BeS2Zn in P-4m2 by DFT (r2SCAN) (remark: signs depend on the cell's orientation) => EO coefficient r51 0.78 pm/V, EO coefficient r13 0.54 pm/V
SrLaPSe in R3m by r²SCAN and r²SCAN+rVV10 (remark: signs depend on the cell's orientation) => EO coefficient r51 -1.34 pm/V, EO coefficient r33 -1.33 pm/V, EO coefficient r13 -1.26 pm/V, EO coefficient r22 -0.37 pm/V
gamma-stannous fluoride in P41212 by DFT (r2SCAN) (remark: signs depend on the cell's orientation) => EO coefficient r41 0.82 pm/V
thallium zinc phosphate in P21 by DFT (r2SCAN) (remark: signs depend on the cell's orientation) => EO coefficient r61 0.24 pm/V, EO coefficient r63 -0.06 pm/V